Calculated properties

Q: What does WC give for WRhNi₂ [I4/mmm] (biaxially strained by -0.5% in the (100) plane) (remark: doubtful: the average over energy may be far from the value at the Fermi level itself, and can even change the other way)?
A: The density of states within about 0.2 eV of the Fermi energy is 0.717 states/eV per atom.

Q: What does HSE06+BSE give for MgSb4O8 [P-1]?
A: The median photon energy of the optical transitions is 5.323 eV.

Task: estimate the PET-OMat-S (machine-learned potential) result for PbHg₄S₅ [I4/mmm].
Answer: atomic volume 22.8 Å^3/atom

Task: estimate the r²SCAN result for sodium selenate (Na₂SeO₄) [Cmcm].
Answer: calculated E_g^dir 4.367 eV

Q: What does AM05 give for Mg₂TaN₃ [C2/m] (remark: doubtful: it includes the strain energy of another functional's geometry)?
A: The E_form is -1.11 eV/atom.

Q: What does EAM (force field) give for L10 titanium aluminide (+1% [001] uniaxial strain)?
A: The strain-induced change in total energy is 0.674 meV atom⁻¹ and the uniaxial tensile stress (negative in compression) is 1.320 GPa.

Q: What does PET-MAD-S 1.6 (machine-learned potential) give for In3AlGaPAs4 [C2] (-3% biaxial strain in the (100) plane)?
A: The strain-induced change in total energy is 12.88 meV atom⁻¹ and the half-trace of the in-plane stress tensor (compression negative) is -2.801 GPa.

Q: What does PET-OMat-S (machine-learned potential) give for WMnAs [P4/nmm] (remark: not the ground state)?
A: The E_form is 0.10 eV/atom.

Task: estimate the HSE result for Zn₅CdSiO₈ [Immm].
Answer: strong optical absorption onset E_onset at 10 μm⁻¹ 4.691 eV, reflectance R at λ = 589 nm 10.53 %, real refractive index (589 nm) 1.961, extinction coefficient k at 589 nm 0.000, real refractive index (193 nm) 2.259 and extinction coefficient k at 193 nm 0.565

Q: What does GGA-PBEsol give for Mg3CdHgSeTe4 [Cm]?
A: The E_form is -0.63 eV/atom.

Task: estimate the r²SCAN result for ordered Mg₁.₇₅Cd₀.₂₅Si [P4̄3m].
Answer: calculated E_gap 0.00 eV

Task: estimate the r2SCAN+D3(BJ) result for 3R-NbS2 [R3m].
Answer: a 3.332 Å, cell parameter along the c axis 18.18 Å, mass density 4.474 g cm⁻³, mean nearest-neighbour (NN) spacing 2.472 Å and min. NN distance for Nb 2.470 Å
In the lab, it shows a = 3.3, c = 17.92 Å (3R) and a density of 4.4 g/cm³ (rhombohedral, 298 K).

Q: What does r²SCAN give for Sn₆GeSi₅ [P3m1]?
A: The atomic volume is 27.4 Å^3/atom.

Q: What does GGA-PBEsol give for CoMn₂NbO₆ [P1]?
A: The Debye temperature Θ_D from the average sound velocity is 440.1 K.

Q: What does EAM (force field) give for Co₄Pd₃Ni₃ [P3m1]?
A: The elastic stiffness constant C44 is 47.84 GPa, the ν (Hill average) is 0.344, the longitudinal wave speed c_L in a polycrystal is 4.895 km/s, the aggregate shear-wave velocity V_S is 2.387 km/s and the Debye temperature Θ_D from the average sound velocity is 344.9 K.

Task: estimate the MS1 result for rubidium dibromoiodide (RbIBr₂) [R3̄m] (+2.4% [0001] uniaxial strain).
Answer: strain-induced change in total energy 0.872 meV atom⁻¹ and uniaxial tensile stress (negative in compression) 0.201 GPa

Q: What does PET-OMAD-S (machine-learned potential) give for rhombohedral potassium niobate [R3m] (biaxially strained by -1.5% in the (112̄0) plane)?
A: The strain-induced change in total energy is 4.471 meV atom⁻¹ and the half-trace of the in-plane stress tensor (compression negative) is -3.896 GPa.

Task: estimate the r²SCAN result for SrIrRu [Imma].
Answer: Debye temperature Θ_D from the average sound velocity 234.0 K

Task: estimate the SCAN+rVV10 result for Rb₂TiWN₄ [I4̄] (biaxially strained by +1% in the (001) plane).
Answer: orientationally averaged effective hole mass (harmonic average) 0.693 m₀

Q: What does GGA-PBEsol give for Y₅SeP₄ [R3̄m]?
A: The E_form is -1.78 eV/atom.

Q: What does HSE give for L10 TiRh (under +3% shear between [100] and [001])?
A: The calculated E_gap is 0.00 eV.
When unstrained TiRh (phase not stated) is measured, the band gap is 0 eV (a metal, no gap).

Task: estimate the r²SCAN result for SrPd2O6 [P-31m].
Answer: atomic volume 13.9 Å^3/atom

Q: What does r²SCAN give for Zr3As4 [I-43d] (-1.6% uniaxial strain along [001])?
A: The density of states within about 0.4 eV of the Fermi energy is 0.212 states/eV per atom, the strain-induced change in total energy is 2.859 meV atom⁻¹ and the uniaxial tensile stress (negative in compression) is -2.937 GPa.

Q: What does DFT-LDA give for C₁₄H₁₄N₄O₄ [P1̄] (P = 1 GPa) (remark: doubtful)?
A: The effective mass of electrons is 3.20 m₀.

Q: What does GGA-PBEsol give for YNi₄Cd [F4̄3m] (biaxially strained by +0.5% in the (001) plane)?
A: The atomic volume is 13.9 Å^3/atom.

Task: estimate the GGA-PBEsol result for double perovskite Sr₂MgReO₆.
Answer: density of states within about 0.2 eV of the Fermi energy 0.416 states/eV per atom, spin polarization near the Fermi level 60.13 % and max. atomic spin moment m_s 0.668 μ_B

Q: What does GGA-PBEsol give for SrP [Fm3̄m]?
A: The density of states within about 0.2 eV of the Fermi energy is 1.496 states/eV per atom, the mean Fermi velocity ⟨v_F⟩ is 3.328 10⁵ m/s and the relative total energy (C2/m phase taken as zero) is 230.9 meV atom⁻¹.

Q: What does PET-MAD-S 1.6 (machine-learned potential) give for Zr₃Au₂In [P4/mmm]?
A: The atomic volume is 20.4 Å^3/atom.

Q: What does GGA-PBEsol give for K3AlP2 [C2/c] (remark: doubtful)?
A: The total (electronic + ionic) dielectric constant is 9.1.

Task: estimate the MACE-MPA-0 (machine-learned potential) result for ordered Ga₀.₆Al₀.₄P₀.₄Sb₀.₆ [I4̄m2].
Answer: elastic stiffness constant C44 43.50 GPa, ν (Hill average) 0.283, Vickers hardness (empirical model) 4.677 GPa, longitudinal wave speed c_L in a polycrystal 4.801 km/s, aggregate shear-wave velocity V_S 2.639 km/s and Debye temperature Θ_D from the average sound velocity 296.5 K

Q: What does HSE give for ordered Ba₀.₅Sr₀.₅Ca₂PAs [I4mm]?
A: The E_form is -1.11 eV/atom.

Task: estimate the sX-LDA result for Zn4Cd6SeSTe8 [P1].
Answer: calculated E_g^dir 1.321 eV